DFT results

chalcopyrite AgInS₂ (I-42d) by r2SCAN+rVV10 → net moment 0.00 μB per atom